DFT results

Crystal  Symmetry  Method  Atomic volume [Å3/atom]
HfF2I2  Cmmm  PBE+D3(BJ)  31